Calculated properties

r2SCAN ΔSCF on r2SCAN+rVV10 geometries gives a surface Co atom (bonded to 7 Si, and to S of the adsorbate; 0.7 Å below the adsorbate-free surface's top heavy atom) beside reacted SOCl2 (split into OS (on Co and Si) and 2 × Cl (on Co and Si)) on clean CoSi2(111) surface with Si–Co–Si trilayer termination (coverage 0.91 per nm²) (remark: its lab check passed, but had no case like this; other products may be lower) a Co 2p3/2 relative binding energy (substrate line set to zero) of 0.00 eV, a Co 2p3/2 BE shift from the substrate line (initial-state part only) of 0.07 eV and a final-state term of ΔEB(Co 2p3/2) relative to the substrate peak of -0.07 eV.

RPBE ΔSCF on r2SCAN+rVV10 geometries gives a surface Co atom (bonded to 9 Co, and to S of the adsorbate; 0.1 Å above the adsorbate-free surface's top heavy atom; one of 3 alike) beside reacted EtSH (split into C2H5S (on Co) and H (on Co)) on pristine cobalt (0001) substrate (coverage 1.19 per nm²) (remark: its lab check passed, but had no case like this; other products may be lower; about the mean of a spin-split line) a Co 2p3/2 relative binding energy (substrate line set to zero) of -0.11 eV.